Computed values

r2SCAN meta-GGA predicts that Mg2In8Ga (#123) has a mean Bader basin volume (Mg) of 8.5 Å³, a mean Bader basin volume (In) of 29.0 Å³ and a mean Bader basin volume (Ga) of 22.0 Å³.